Relaxed structures from a DFT study of these cases:
- Si on Zn's site with added H near the interface of amorphous Al2O3 on ZnO(11-20)
- Si on Zn's site near the interface of amorphous Al2O3 on ZnO(11-20)

They can include metastable forms and reference structures, such as a clean host or a free molecule. Learned potentials proposed many of the starting structures, and made any amorphous part.

A periodic cell (Al50HO139SiZn63, charge +3), relaxed in r2SCAN:
254
Lattice="11.2082 0 0 0 10.4233 0 0 0 24.4161" pbc="T T T"
Zn 7.51 2.701 0.236
O 3.917 7.162 0.513
O 9.675 1.745 0.575
Zn 3.807 5.162 0.611
O 7.554 10.056 0.596
Zn 9.547 10.211 0.582
O 1.851 4.607 0.746
O 7.543 4.602 0.692
Zn 1.852 2.615 0.784
O 9.458 7.273 0.839
Zn 1.967 7.909 0.753
Zn 7.631 7.935 0.807
O 1.987 9.811 0.8
Zn 3.731 0.074 0.939
O 3.77 2.082 0.856
Zn 9.298 5.243 0.935
O 6.708 2.087 2.196
Zn 10.334 2.529 2.241
Zn 6.625 5.207 2.232
Zn 4.81 7.807 2.232
Zn 6.721 0.136 2.295
O 4.716 4.656 2.287
O 6.664 7.203 2.335
O 4.87 9.798 2.347
O 10.375 9.777 2.345
Zn 1.024 10.405 2.337
O 1.027 1.967 2.387
Zn 4.87 2.69 2.393
O 10.403 4.522 2.372
O 1.116 7.181 2.43
Zn 10.476 7.82 2.41
Zn 1.032 5.229 2.451
Zn 7.613 2.637 3.831
Zn 9.477 0.002 3.946
O 9.47 1.976 3.935
O 7.584 4.605 3.909
Zn 3.865 5.243 3.943
O 3.903 7.22 3.91
Zn 7.628 7.821 3.901
O 7.61 9.805 3.906
Zn 3.905 10.416 3.946
O 3.899 1.976 3.966
Zn 2.019 2.581 3.961
O 2.02 4.56 4.006
Zn 9.457 5.179 3.979
O 9.486 7.161 3.996
Zn 2.041 7.852 3.997
O 2.029 9.821 3.99
Zn 6.72 0.022 5.516
O 6.711 1.993 5.527
Zn 4.846 2.626 5.544
Zn 10.424 2.591 5.526
Zn 6.692 5.2 5.519
O 6.694 7.178 5.529
Zn 4.843 7.814 5.515
O 1.088 1.971 5.61
O 4.815 4.6 5.574
O 10.428 4.569 5.598
Zn 1.083 5.197 5.599
O 1.107 7.178 5.627
Zn 10.449 7.804 5.558
O 4.856 9.793 5.59
O 10.416 9.783 5.592
Zn 1.067 10.421 5.568
Zn 7.664 7.808 7.048
Zn 3.857 0.029 7.09
Zn 7.677 2.608 7.107
O 9.529 1.95 7.199
O 3.908 1.982 7.194
Zn 2.035 2.623 7.179
O 2.047 4.59 7.231
O 7.648 4.582 7.153
Zn 3.909 5.212 7.188
Zn 9.526 5.191 7.216
O 3.961 7.203 7.205
O 9.525 7.185 7.224
Zn 2.088 7.792 7.184
O 2.039 9.77 7.197
O 7.638 9.782 7.176
Zn 9.532 10.4 7.223
Zn 4.892 2.599 8.739
Zn 6.71 5.184 8.743
O 6.715 7.187 8.747
Zn 10.622 7.786 8.719
Zn 1.15 0.006 8.785
Zn 6.755 0.038 8.761
O 6.737 1.981 8.781
Zn 10.486 2.576 8.78
O 4.836 4.546 8.843
O 10.479 4.55 8.84
Zn 4.855 7.774 8.821
O 1.169 1.959 8.862
Zn 1.141 5.156 8.866
O 1.242 7.16 8.884
O 10.524 9.762 8.867
O 4.727 9.886 8.903
Zn 8.045 7.934 9.853
O 7.641 4.579 10.35
O 9.665 7.105 10.329
O 7.717 9.75 10.317
Si 3.991 10.37 10.319
O 3.999 1.616 10.392
O 9.575 1.896 10.414
Zn 7.726 2.59 10.361
O 2.421 9.828 10.351
Zn 2.105 2.543 10.462
O 2.094 4.51 10.488
Zn 9.537 5.108 10.488
Zn 3.953 5.162 10.475
O 4.016 7.138 10.477
Zn 2.155 7.749 10.474
Zn 9.61 10.349 10.537
O 4.901 9.743 11.512
H 7.06 7.438 11.793
O 6.777 1.808 11.99
Zn 10.63 2.396 11.983
O 1.315 1.799 12.112
O 4.889 4.443 12.116
O 10.54 4.356 12.05
Zn 6.795 5.058 12.065
Zn 10.437 7.626 12.068
Zn 6.743 10.216 12.055
Zn 4.904 2.402 12.191
Zn 1.142 5.126 12.169
O 1.213 7.194 12.178
Zn 4.735 7.886 12.194
O 10.555 9.625 12.15
Zn 1.203 10.273 12.262
O 6.582 7.069 12.549
O 9.124 6.431 13.01
O 8.019 4.064 13.11
O 8.013 9.293 13.155
O 2.705 9.375 13.194
O 9.319 1.508 13.382
O 3.651 1.637 13.437
Al 7.754 2.39 13.393
O 2.43 4.249 13.392
O 3.701 6.78 13.427
Al 9.65 4.806 13.619
Al 4.003 5.033 13.614
Al 2.221 7.729 13.59
Al 2.131 2.503 13.712
Al 8.113 7.637 13.826
Al 9.576 9.972 13.872
Al 3.774 0.024 14.153
O 0.525 2.92 14.312
O 0.147 5.607 14.342
O 5.441 10.011 14.319
O 11.154 0.258 14.566
O 9.788 8.26 14.597
O 6.722 1.957 14.741
Al 10.379 1.952 14.827
O 4.907 4.244 14.889
O 9.506 3.7 15.082
O 1.27 8.134 15.07
Al 11.002 7.123 15.163
Al 6.77 0.205 15.297
Al 1.255 4.405 15.276
O 7.489 7.195 15.404
O 8.561 0.007 15.467
O 2.613 0.257 15.587
O 2.48 2.951 15.738
O 2.72 5.539 15.733
Al 1.006 9.849 15.705
Al 6.113 3.168 15.903
Al 3.732 4.14 16.301
O 4.908 7.702 16.306
O 6.868 4.768 16.389
Al 6.186 6.425 16.516
O 10.186 1.803 16.59
O 10.248 6.635 16.668
Al 8.678 7.429 16.728
Al 10.037 3.561 16.77
Al 3.175 1.514 16.878
O 4.627 2.658 16.899
O 0.382 4.403 16.861
Al 3.423 6.754 16.997
O 6.302 10.362 16.973
Al 9.459 0.16 17.062
O 11.161 9.752 17.168
O 7.206 2.513 17.276
O 4.611 5.414 17.453
Al 5.013 9.101 17.627
O 1.736 6.861 17.734
O 8.849 8.86 17.744
O 3.902 0.05 17.833
Al 7.458 4.142 17.911
O 7.31 6.892 17.886
Al 0.218 5.922 18.009
O 9.187 4.339 18.125
Al 6.96 1.075 18.244
O 2.107 1.58 18.367
O 3.914 7.877 18.461
O 8.657 0.722 18.605
O 2.817 4.129 18.752
Al 11.071 9.02 18.832
Al 4.524 4.502 19.031
Al 7.624 8.304 18.954
Al 1.331 3.047 19.085
O 10.675 7.285 19.124
Al 2.801 0.146 19.203
O 6.272 4.111 19.212
Al 2.374 7.679 19.182
O 6.149 9.255 19.153
O 1.611 9.251 19.292
O 10.873 2.378 19.377
O 0.409 4.734 19.392
Al 9.974 3.935 19.758
O 6.257 1.474 19.93
Al 9.672 1.25 20.082
O 10.371 9.937 20.176
O 8.623 2.774 20.273
O 2.162 6.636 20.489
O 8.149 7.776 20.523
Al 5.671 10.303 20.524
Al 6.955 3.103 20.566
Al 2.319 4.814 20.678
Al 9.78 6.961 20.66
O 3.873 10.322 20.664
O 1.826 3.033 20.83
O 4.181 4.749 20.752
O 9.464 5.226 20.893
O 6.849 4.388 21.796
O 11.022 7.633 21.767
O 6.623 9.659 21.856
O 1.355 0.18 22.019
O 10.109 1.166 21.955
Al 10.86 9.921 21.953
Al 5.26 5.09 22.105
O 5.435 6.851 22.138
Al 7.083 7.787 22.141
Al 1.64 1.986 22.191
Al 1.581 7.083 22.158
O 1.813 5.256 22.359
Al 3.097 10.115 22.364
Al 8.635 4.937 22.509
O 2.903 8.273 22.535
O 3.276 1.579 22.738
O 8.466 6.784 22.776
O 8.744 3.277 23.072
Al 10.094 2.266 23.351
Al 4.554 7.923 23.408
O 10.155 9.216 23.443
O 0.65 2.806 23.462
O 4.596 4.173 23.492
O 6.107 1.574 23.625
O 10.273 5.297 23.585
Al 10.215 7.354 23.557
O 4.495 9.809 23.576
Al 6.343 10.163 23.623
Al 4.537 2.398 23.678
Al 0.816 5.029 23.758
O 6.368 8.245 23.819
O 0.853 6.958 23.916

A periodic cell (Al50HO139SiZn63, charge +2, net moment 1 μB), relaxed in r2SCAN:
254
Lattice="11.2082 0 0 0 10.4233 0 0 0 24.4161" pbc="T T T"
Zn 7.515 2.712 0.241
O 3.924 7.169 0.504
O 9.678 1.751 0.575
Zn 3.81 5.171 0.613
O 7.557 10.066 0.587
Zn 9.551 10.218 0.585
O 1.855 4.616 0.743
O 7.541 4.626 0.665
Zn 1.862 2.626 0.789
O 9.462 7.284 0.832
Zn 1.975 7.917 0.755
Zn 7.634 7.947 0.803
O 1.989 9.821 0.783
Zn 3.732 0.081 0.942
O 3.778 2.088 0.851
Zn 9.298 5.255 0.939
O 6.72 2.097 2.175
Zn 10.342 2.53 2.245
Zn 6.631 5.212 2.224
Zn 4.817 7.812 2.234
Zn 6.727 0.144 2.293
O 4.723 4.659 2.278
O 6.67 7.208 2.323
O 4.877 9.803 2.337
O 10.38 9.78 2.338
Zn 1.031 10.405 2.335
O 1.034 1.968 2.381
Zn 4.879 2.695 2.393
O 10.406 4.525 2.36
O 1.122 7.186 2.42
Zn 10.482 7.824 2.41
Zn 1.034 5.234 2.454
Zn 7.618 2.634 3.829
O 9.474 1.971 3.926
O 7.587 4.602 3.891
Zn 3.871 5.239 3.943
O 3.909 7.217 3.898
Zn 7.633 7.819 3.898
O 7.614 9.803 3.892
Zn 3.912 10.412 3.949
O 3.908 1.971 3.954
Zn 2.026 2.576 3.963
O 2.026 4.555 3.994
Zn 9.461 5.174 3.979
O 9.491 7.156 3.983
Zn 2.047 7.848 3.998
O 2.035 9.817 3.978
Zn 9.483 10.42 3.951
Zn 6.726 0.009 5.515
O 6.716 1.981 5.509
Zn 4.851 2.613 5.545
Zn 10.428 2.576 5.528
Zn 6.698 5.187 5.514
O 6.699 7.166 5.514
Zn 4.848 7.801 5.515
O 1.094 1.958 5.599
O 4.819 4.587 5.562
O 10.434 4.553 5.585
Zn 1.089 5.183 5.599
O 1.113 7.164 5.612
Zn 10.453 7.791 5.556
O 4.861 9.781 5.582
O 10.421 9.77 5.585
Zn 1.074 10.408 5.569
Zn 7.667 7.786 7.044
Zn 3.864 0.007 7.095
Zn 7.678 2.586 7.102
O 7.653 4.56 7.141
O 9.531 1.926 7.19
O 3.913 1.961 7.186
Zn 2.039 2.602 7.178
O 2.053 4.569 7.222
Zn 3.915 5.195 7.184
Zn 9.53 5.169 7.211
O 3.964 7.186 7.195
O 9.529 7.162 7.21
Zn 2.089 7.773 7.18
O 2.043 9.751 7.192
O 7.641 9.762 7.168
Zn 9.537 10.376 7.228
Zn 4.891 2.578 8.736
Zn 6.714 5.164 8.733
O 6.716 7.165 8.735
Zn 10.622 7.762 8.71
Zn 6.757 0.01 8.755
O 6.736 1.954 8.771
Zn 10.488 2.545 8.775
O 4.839 4.526 8.838
O 10.484 4.519 8.831
Zn 4.857 7.753 8.816
Zn 1.151 10.403 8.783
O 1.173 1.933 8.856
Zn 1.145 5.134 8.858
O 1.244 7.138 8.876
O 10.524 9.738 8.88
O 4.722 9.865 8.914
Zn 8.043 7.918 9.848
Zn 7.727 2.559 10.344
O 7.642 4.55 10.344
O 9.664 7.073 10.321
O 7.72 9.737 10.325
Si 3.992 10.353 10.33
O 3.999 1.599 10.402
O 9.579 1.872 10.418
O 2.418 9.814 10.37
Zn 2.104 2.525 10.452
O 2.09 4.491 10.491
Zn 3.949 5.144 10.462
Zn 9.54 5.078 10.469
O 4.022 7.12 10.48
Zn 2.159 7.728 10.462
Zn 9.617 10.324 10.553
O 4.901 9.736 11.531
H 7.033 7.398 11.737
O 6.779 1.813 11.998
Zn 10.62 2.39 11.982
Zn 6.773 5.026 12.037
Zn 10.453 7.613 12.025
Zn 6.754 10.219 12.042
O 1.306 1.79 12.115
O 4.875 4.432 12.123
O 10.532 4.353 12.062
Zn 4.895 2.388 12.18
Zn 1.14 5.118 12.155
O 1.22 7.181 12.18
Zn 4.729 7.872 12.19
O 10.542 9.596 12.205
Zn 1.201 10.255 12.235
O 6.597 7.058 12.534
O 8.011 4.095 13.128
O 9.176 6.475 13.06
O 8.006 9.297 13.181
O 2.695 9.373 13.211
O 9.309 1.521 13.393
O 3.642 1.639 13.447
Al 7.749 2.413 13.396
O 2.418 4.25 13.41
O 3.699 6.779 13.441
Al 9.653 4.818 13.627
Al 3.997 5.03 13.615
Al 2.212 7.725 13.594
Al 2.116 2.499 13.693
Al 8.055 7.627 13.795
Al 9.548 9.966 13.92
Al 3.761 0.027 14.162
O 0.527 2.908 14.332
O 5.426 10.025 14.345
O 0.148 5.601 14.357
O 11.121 0.252 14.596
O 6.709 1.981 14.742
Al 10.365 1.957 14.837
O 9.685 8.26 14.794
O 4.897 4.251 14.9
O 9.504 3.709 15.088
O 1.231 8.138 15.058
Al 10.981 7.107 15.179
Al 6.752 0.235 15.306
Al 1.26 4.4 15.284
O 7.421 7.194 15.361
O 8.542 0.057 15.485
O 2.599 0.262 15.597
O 2.714 5.548 15.748
Al 0.996 9.852 15.712
O 2.478 2.959 15.767
Al 6.105 3.184 15.909
Al 3.728 4.151 16.311
O 4.889 7.714 16.318
O 6.857 4.78 16.393
Al 6.188 6.445 16.509
O 10.189 1.822 16.605
Al 8.704 7.534 16.595
O 10.233 6.62 16.689
Al 10.039 3.579 16.774
Al 3.168 1.526 16.883
O 4.626 2.672 16.918
O 0.388 4.406 16.872
Al 3.419 6.762 17.008
O 6.294 10.38 16.982
Al 9.464 0.188 17.074
O 11.172 9.778 17.187
O 7.205 2.527 17.279
O 4.605 5.423 17.465
Al 5.01 9.107 17.634
O 1.729 6.876 17.74
O 8.865 8.895 17.722
O 3.896 0.056 17.837
O 7.331 6.937 17.832
Al 7.459 4.16 17.908
Al 0.203 5.936 18.012
O 9.185 4.339 18.136
Al 6.959 1.091 18.247
O 2.109 1.593 18.381
O 3.911 7.886 18.478
O 8.655 0.741 18.618
O 2.813 4.147 18.774
Al 11.07 9.033 18.838
Al 7.644 8.309 18.92
Al 4.526 4.509 19.035
Al 1.326 3.061 19.09
O 10.68 7.302 19.135
Al 2.801 0.155 19.209
O 6.278 4.126 19.216
Al 2.367 7.689 19.189
O 6.16 9.258 19.151
O 1.61 9.263 19.308
O 10.873 2.385 19.391
O 0.402 4.746 19.396
Al 9.972 3.943 19.764
O 6.254 1.486 19.932
Al 9.671 1.261 20.092
O 10.368 9.948 20.183
O 8.624 2.782 20.288
O 2.164 6.642 20.493
O 8.148 7.784 20.503
Al 5.678 10.308 20.517
Al 6.957 3.114 20.569
Al 2.326 4.821 20.68
Al 9.777 6.971 20.664
O 3.879 10.33 20.665
O 1.824 3.044 20.836
O 4.189 4.754 20.758
O 9.463 5.235 20.897
O 6.853 4.399 21.8
O 11.026 7.642 21.768
O 6.632 9.671 21.85
O 1.359 0.19 22.02
O 10.113 1.174 21.962
Al 10.864 9.93 21.956
Al 5.266 5.1 22.109
O 5.439 6.861 22.13
Al 7.088 7.8 22.127
Al 1.642 1.995 22.194
Al 1.585 7.091 22.16
O 1.818 5.264 22.361
Al 3.101 10.125 22.365
Al 8.638 4.947 22.516
O 2.908 8.283 22.531
O 3.28 1.589 22.734
O 8.474 6.801 22.761
O 8.751 3.286 23.074
Al 10.098 2.275 23.356
Al 4.561 7.933 23.404
O 10.16 9.226 23.443
O 0.652 2.816 23.463
O 4.6 4.181 23.491
O 6.112 1.585 23.611
O 10.276 5.31 23.583
Al 10.221 7.365 23.555
O 4.501 9.818 23.571
Al 6.348 10.174 23.617
Al 4.542 2.406 23.675
Al 0.819 5.038 23.759
O 6.375 8.254 23.808
O 0.858 6.968 23.915

A periodic cell (Al50HO139SiZn63, charge +1), relaxed in r2SCAN:
254
Lattice="11.2082 0 0 0 10.4233 0 0 0 24.4161" pbc="T T T"
Zn 7.525 2.699 0.255
O 3.93 7.163 0.513
O 9.634 1.733 0.593
Zn 3.809 5.161 0.616
O 7.543 10.053 0.615
Zn 9.535 10.2 0.599
O 7.532 4.607 0.702
Zn 1.838 2.617 0.792
O 1.848 4.627 0.76
O 9.454 7.286 0.845
Zn 1.984 7.924 0.776
Zn 7.62 7.938 0.83
O 1.985 9.822 0.819
Zn 3.732 0.08 0.945
O 3.761 2.084 0.856
Zn 9.285 5.251 0.932
O 6.694 2.086 2.206
Zn 6.614 5.203 2.248
Zn 4.808 7.813 2.244
Zn 6.709 0.136 2.318
Zn 10.312 2.522 2.255
O 4.708 4.649 2.28
O 1.007 1.972 2.394
Zn 4.854 2.684 2.41
O 10.381 4.52 2.367
O 1.103 7.182 2.424
O 6.658 7.203 2.357
Zn 10.461 7.82 2.433
O 4.856 9.801 2.359
O 10.361 9.776 2.36
Zn 1.01 10.41 2.355
Zn 1.005 5.23 2.465
O 9.44 1.964 3.932
Zn 7.58 2.63 3.863
O 7.554 4.601 3.919
Zn 3.842 5.24 3.926
O 3.885 7.217 3.892
O 7.583 9.789 3.923
O 3.872 1.965 3.966
Zn 1.996 2.576 3.977
O 1.998 4.554 3.998
Zn 9.425 5.17 3.981
O 9.459 7.152 3.994
Zn 2.021 7.844 4.01
Zn 7.596 7.803 3.963
O 2.002 9.813 3.998
Zn 3.879 10.408 3.967
Zn 9.449 10.413 3.969
O 6.675 1.962 5.523
Zn 10.384 2.568 5.543
O 4.785 4.559 5.514
Zn 6.652 5.185 5.546
Zn 4.819 7.809 5.519
O 1.053 1.955 5.599
Zn 4.81 2.585 5.578
O 10.4 4.544 5.576
Zn 1.047 5.183 5.594
O 1.064 7.162 5.6
O 6.671 7.169 5.596
Zn 10.403 7.785 5.586
O 4.819 9.786 5.597
O 10.381 9.765 5.604
Zn 1.034 10.406 5.588
Zn 6.692 10.413 5.555
O 7.628 4.515 7.125
Zn 3.837 5.187 7.108
O 3.855 7.173 7.12
O 3.89 1.942 7.228
O 9.473 1.91 7.18
Zn 7.604 2.54 7.153
Zn 2.009 2.562 7.192
O 1.985 4.535 7.208
Zn 9.477 5.158 7.194
O 9.479 7.143 7.209
Zn 2 7.8 7.196
Zn 7.62 7.782 7.192
O 1.999 9.777 7.205
O 7.592 9.761 7.203
Zn 3.852 10.401 7.161
Zn 9.483 10.361 7.252
O 4.878 4.698 8.668
Zn 6.754 5.173 8.743
O 1.106 1.909 8.847
O 6.636 1.877 8.777
Zn 10.418 2.517 8.778
Zn 4.849 2.707 8.771
O 10.388 4.49 8.812
Zn 1.02 5.177 8.79
O 1.066 7.166 8.815
Zn 4.832 7.495 8.76
Zn 10.404 7.766 8.81
Zn 6.684 10.329 8.836
Zn 1.109 10.36 8.835
O 6.744 7.162 8.858
O 4.686 9.597 8.859
O 10.46 9.746 8.894
Zn 2.034 2.745 10.336
O 7.634 4.472 10.333
O 2.336 9.551 10.334
Si 3.954 9.971 10.312
H 3.956 0.996 10.383
O 9.476 1.832 10.383
Zn 7.608 2.493 10.365
O 3.93 6.939 10.397
O 9.525 7.076 10.425
Zn 2.069 7.471 10.432
O 7.611 9.716 10.426
O 3.948 2.907 10.483
O 1.855 4.742 10.486
Zn 3.915 4.938 10.47
Zn 9.51 5.073 10.481
Zn 7.657 7.752 10.487
Zn 9.482 10.27 10.554
O 4.899 9.408 11.499
O 1.211 1.796 11.923
Zn 10.515 2.384 11.912
Zn 6.819 5.09 12.03
Zn 4.87 7.513 12.036
O 6.715 1.814 12.062
O 10.497 4.34 12.077
Zn 10.438 7.641 12.06
Zn 1.209 10.236 12.101
Zn 4.87 2.631 12.185
O 6.769 7.082 12.242
O 1.206 7.263 12.243
O 10.537 9.632 12.165
Zn 6.601 10.196 12.175
O 4.946 4.679 12.275
Zn 1.087 5.197 12.261
O 8.022 4.106 13.134
O 9.238 6.513 13.206
O 8.046 9.306 13.196
O 2.666 9.518 13.202
Al 2.062 2.52 13.347
O 2.473 4.234 13.311
O 9.326 1.528 13.407
O 3.604 1.696 13.383
Al 7.752 2.424 13.407
O 3.74 6.858 13.476
Al 9.653 4.821 13.64
Al 7.881 7.586 13.571
Al 2.305 7.849 13.56
Al 3.966 5.098 13.756
Al 9.607 9.978 13.886
Al 3.753 0.128 14.166
O 0.67 2.852 14.347
O 0.258 5.539 14.332
O 5.448 10.129 14.305
O 11.166 0.29 14.586
O 6.823 1.994 14.824
Al 10.44 1.979 14.823
O 9.99 8.367 14.777
O 4.893 4.145 14.919
O 9.573 3.697 15.057
Al 11.182 7.074 15.124
O 1.403 8.15 15.093
Al 6.781 0.251 15.329
O 7.553 7.386 15.326
Al 1.31 4.303 15.356
O 8.565 10.368 15.513
O 2.639 0.294 15.647
O 2.817 5.521 15.632
Al 1.032 9.868 15.697
Al 6.178 3.225 15.947
O 2.436 3.017 16.108
O 6.874 4.885 16.247
Al 9.024 7.879 16.24
O 4.994 7.711 16.32
Al 3.792 4.106 16.352
Al 6.365 6.57 16.415
O 10.163 1.829 16.583
O 10.324 6.71 16.612
Al 9.947 3.582 16.789
O 0.309 4.416 16.855
O 6.315 0.059 17.014
Al 3.187 1.545 16.965
O 4.711 2.619 16.956
Al 3.47 6.725 16.968
Al 9.468 0.217 17.086
O 11.149 9.769 17.185
O 7.304 2.769 17.342
O 4.524 5.348 17.513
O 1.755 6.779 17.7
O 8.768 8.819 17.69
Al 5.035 9.115 17.652
O 3.925 0.048 17.881
Al 7.419 4.601 17.924
Al 0.174 5.914 17.974
O 7.208 6.614 18.005
Al 7.004 1.27 18.197
O 9.187 4.459 18.151
O 3.888 7.877 18.407
O 2.135 1.557 18.493
O 8.662 0.758 18.6
Al 11.106 9.034 18.844
O 2.793 4.12 18.932
Al 7.622 8.113 18.873
Al 1.321 3.039 19.14
Al 4.506 4.508 19.096
O 10.7 7.306 19.114
Al 2.361 7.621 19.137
O 6.168 9.126 19.136
Al 2.831 0.105 19.245
O 6.265 4.185 19.243
O 10.855 2.387 19.349
O 1.635 9.212 19.301
O 0.389 4.747 19.392
Al 9.97 3.958 19.744
O 6.282 1.484 19.899
Al 9.677 1.266 20.085
O 10.385 9.954 20.17
O 8.646 2.786 20.312
Al 6.973 3.138 20.523
O 2.183 6.628 20.493
O 8.172 7.746 20.497
Al 5.742 10.268 20.454
Al 9.812 6.966 20.641
Al 2.327 4.794 20.711
O 3.936 10.288 20.676
O 4.193 4.731 20.833
O 1.732 3.042 20.915
O 9.486 5.24 20.909
O 6.885 4.382 21.815
O 11.039 7.667 21.761
O 6.652 9.659 21.843
Al 10.873 9.906 21.948
O 1.384 0.141 22.017
O 10.132 1.16 21.965
Al 5.299 5.081 22.14
O 5.466 6.843 22.147
Al 1.606 7.106 22.144
Al 7.109 7.79 22.119
Al 1.635 1.945 22.229
O 1.824 5.285 22.39
Al 3.143 10.107 22.354
Al 8.655 4.941 22.506
O 2.939 8.269 22.537
O 3.297 1.566 22.731
O 8.481 6.793 22.783
O 8.791 3.301 23.111
Al 10.107 2.245 23.375
Al 4.581 7.919 23.41
O 10.146 9.227 23.445
O 0.663 2.71 23.528
O 4.628 4.166 23.525
O 6.12 1.572 23.638
O 10.295 5.33 23.602
Al 10.207 7.372 23.561
O 4.515 9.805 23.592
Al 6.358 10.162 23.617
Al 4.547 2.39 23.686
Al 0.835 5.126 23.796
O 6.392 8.248 23.809
O 0.861 7.012 23.917
